Computed values

Compound, Space group, System, Theory, Result
HfMo₂Ga₂ (101) surface, #127, 10.6 Å thick layer, vdW-DF3-opt1, work function 3.99 eV
NdPdGe₂, #63, -, DFT-PBEsol, lattice constant a 4.252 Å; lattice constant b 17.34 Å; lattice constant c 4.330 Å; density 8.235 g/cm³; mean distance to the nearest neighbour 2.648 Å; mean distance from Ge to its 3 nearest neighbours 2.488 Å